Calculated properties

Within r²SCAN + Landauer transport, the P dopant at a symmetric tilt grain boundary in bcc Mo (Σ17, boundary plane (530), rotation axis [001]) (interstitial, 1.15 solute atoms per nm²) (remark: this method missed its lab check on pure metals' clean boundaries; may not be converged) is found to have a specific resistance added to the clean boundary's of -0.017 fΩ m², a specific resistance of 0.843 fΩ m², a mean electron reflection probability of 50.2 % and a Landauer conductance per area of 0.5955 ×10¹⁵ S/m².